| Crystal | Symmetry | Method | Remark | Result | measured |
|---|---|---|---|---|---|
| cubic niobium-germanium(100)/orthorhombic Ta₃I₇(001) interface | - | r²SCAN+rVV10 | - | minimum atom–atom distance between film and substrate 2.81 angstrom; interface dipole barrier -1.12 eV | - |
| cubic HoTl(100)/tetragonal dicobalt boride (211) interface | - | r²SCAN+rVV10 | - | work of separation 4.33 J/m2; minimum atom–atom distance between film and substrate 2.55 angstrom; contact potential difference (CPD) -1.58 eV | - |
| cubic ruthenium monosilicide (100)/cubic sodium hydride (100) interface | - | r²SCAN+rVV10 | - | work of separation 1.47 J/m2; minimum atom–atom distance between film and substrate 1.74 angstrom; interface dipole barrier 2.14 eV | - |
| tetragonal niobium phosphide (103)/cubic carbon(100) interface | - | r²SCAN+rVV10 with HSE06 band edges | this method failed a lab check: a barrier's change between two metals on one substrate | n-type SBH 4.30 eV; p-type SBH 1.01 eV | - |
| orthorhombic osmium diantimonide (101)/tetragonal tin dioxide (110) interface | - | r²SCAN+rVV10 | - | work of separation 1.49 J/m2; minimum atom–atom distance between film and substrate 2.02 angstrom; interface dipole barrier -1.62 eV | - |
| trigonal SrGeTeO₆(112̄0)/cubic lithium fluoride (100) interface | - | r²SCAN+rVV10 | - | work of separation 0.683 J/m2; minimum atom–atom distance between film and substrate 1.86 angstrom; interface dipole barrier 1.26 eV | - |
| cubic LaRu₂(100)/orthorhombic Ca₃Ti₂O₇(100) interface | - | r²SCAN+rVV10 | - | minimum atom–atom distance between film and substrate 1.97 angstrom; interface dipole barrier 1.51 eV | - |
| In0.25Ga0.75As/In0.0625Al0.1875Ga0.75As0.75Sb0.25 on GaAs(001) | - | HSE06 with spin–orbit coupling | - | Ec(In₀.₀₆₂₅Al₀.₁₈₇₅Ga₀.₇₅As₀.₇₅Sb₀.₂₅) - Ec(In₀.₂₅Ga₀.₇₅As) 0.400 eV; Ev(In₀.₂₅Ga₀.₇₅As) - Ev(In₀.₀₆₂₅Al₀.₁₈₇₅Ga₀.₇₅As₀.₇₅Sb₀.₂₅) -0.205 eV; calculated Eg(In₀.₂₅Ga₀.₇₅As) 0.950 eV; calculated Eg(In₀.₀₆₂₅Al₀.₁₈₇₅Ga₀.₇₅As₀.₇₅Sb₀.₂₅) 1.14 eV | - |
| cubic germanium telluride (110)/tetragonal scandium phosphate (100) interface | - | r²SCAN+rVV10 | - | work of separation 0.543 J/m2; minimum atom–atom distance between film and substrate 2.26 angstrom; interface dipole barrier -0.0917 eV | - |
| cubic argon(111)/rhombohedral gallium germanium telluride (0001) interface | - | r²SCAN+rVV10 | - | work of separation 0.126 J/m2; minimum atom–atom distance between film and substrate 3.93 angstrom; interface dipole barrier -0.0927 eV | - |
| cubic copper(111)/tetragonal SrGa₄(103) interface | - | r²SCAN+rVV10 | - | work of separation 2.17 J/m2; minimum atom–atom distance between film and substrate 2.42 angstrom; contact potential difference (CPD) 0.865 eV | - |
| gallium arsenide/aluminum arsenide, coherently strained to (001)-oriented GaAs₀.₂₅P₀.₇₅ | - | HSE06 with spin–orbit coupling | - | Ec(AlAs) - Ec(GaAs) -0.356 eV; Ev(GaAs) - Ev(AlAs) 0.622 eV; calculated Eg(GaAs) 1.44 eV; calculated Eg(AlAs) 1.71 eV | the interface of GaAs with AlAs: conduction band offset 0.29 eV (AlAs's edge is the higher, 300 K), valence band offset 0.55 eV (GaAs's edge is the higher) |
| tetragonal InGaSb₂(100) [zincblende (110)]/cubic aluminum phosphide (110) interface | - | r²SCAN+rVV10 | - | work of separation 0.736 J/m2; minimum atom–atom distance between film and substrate 2.33 angstrom; interface dipole barrier -0.515 eV | - |
| cubic copper(100)/orthorhombic dicalcium stannide (001) interface | - | r²SCAN+rVV10 | - | minimum atom–atom distance between film and substrate 2.73 angstrom; interface dipole barrier 1.74 eV | - |
| tetragonal manganese aluminum (101)/cubic potassium selenide (111) interface | - | r²SCAN+rVV10 | - | minimum atom–atom distance between film and substrate 3.36 angstrom; interface dipole barrier 1.59 eV | - |
| Sn₂Mg₅Ba(121) slab | #71 | r2SCAN meta-GGA | - | vacuum work function 3.6 eV | - |
| tetragonal tin(IV) fluoride (001)/tetragonal InGaAs₂(001) [zincblende (100)] heterointerface | - | r²SCAN+rVV10 with HSE06 band edges | - | Ev(SnF₄) - Ev(InGaAs₂) -5.37 eV; Ec(SnF₄) - Ec(InGaAs₂) -0.385 eV | - |
| orthorhombic nickel monosilicide (001)/tetragonal Sr₂ZnN₂(001) interface | - | r²SCAN+rVV10 | this method failed a lab check: work of separation | work of separation 1.65 J/m2 | - |
| cubic aluminum(110)/monoclinic yttrium tantalate (001) interface, fit 4 | - | r²SCAN+rVV10 | this method failed a lab check: work of separation | work of separation 1.10 J/m2 | - |
| orthorhombic copper monotelluride (001)/trigonal CaMg₂Sb₂(0001) interface | - | r²SCAN+rVV10 | - | minimum atom–atom distance between film and substrate 2.96 angstrom; interface dipole barrier 0.512 eV | - |
| cubic yttrium nitride (100)/orthorhombic AlGaN₂(010) [wurtzite (10-10)] heterointerface | - | r²SCAN+rVV10 with HSE06 band edges | - | Ev(YN) - Ev(AlGaN₂) 1.13 eV; Ec(YN) - Ec(AlGaN₂) -2.19 eV | - |
| tetragonal Ti₄O₅(101)/rhombohedral boron subphosphide (101̄1) interface | - | r²SCAN+rVV10 with HSE06 band edges | this method failed a lab check: a barrier's change between two metals on one substrate | n-type SBH 1.66 eV; p-type SBH 1.54 eV | - |
| zirconium ditelluride contact to monolayer gallium selenide | - | r²SCAN+rVV10 with HSE06 band edges | this method failed a lab check: a barrier's change between two contacts, against spectra | n-type SBH 1.59 eV; p-type SBH 1.40 eV | - |
| GeSn (Sn fraction 0.125)/Si₀.₂₁₈₇₅Ge₀.₆₈₇₅Sn₀.₀₉₃₇₅, coherently strained to (001)-oriented Ge | - | HSE06 with spin–orbit coupling | - | Ec(Si₀.₂₁₈₇₅Ge₀.₆₈₇₅Sn₀.₀₉₃₇₅) - Ec(Ge₀.₈₇₅Sn₀.₁₂₅) 0.120 eV; Ev(Ge₀.₈₇₅Sn₀.₁₂₅) - Ev(Si₀.₂₁₈₇₅Ge₀.₆₈₇₅Sn₀.₀₉₃₇₅) 0.249 eV; calculated Eg(Si₀.₂₁₈₇₅Ge₀.₆₈₇₅Sn₀.₀₉₃₇₅) 0.753 eV | - |